{"compound": "tetragonal AlIn2GaP4", "space_group": "P-42m", "method": "PBEsol", "density ρ [g/cm^3]": 4.118, "mean nearest-neighbor separation [Å]": 2.418, "unit-cell parameter a [Å]": 5.653, "lattice constant c [Å]": 5.681, "average distance d_avg from In to the 4 nearest atoms [Å]": 2.524, "average distance d_avg from Al to the 4 nearest atoms [Å]": 2.385}
{"compound": "B1 scandium antimonide", "method": "PBEsol", "theoretical band gap Eg [eV]": 0.00}
{"compound": "cubic Au3Zn", "space_group": "Pm-3m", "system": "(111) face, 4.6 Å film", "method": "PBEsol+SOC", "remark": "doubtful: the k-mesh, or the interpolation on it, may be too coarse", "density of states within about 0.2 eV of the Fermi energy [states/eV per atom]": 0.440}
{"compound": "trigonal ordered GaSe0.5S0.5", "space_group": "P3m1", "system": "two-dimensional structure, 1 layer", "method": "r2SCAN+D3(BJ)", "remark": "doubtful", "valence band maximum below the vacuum level [eV]": 6.24}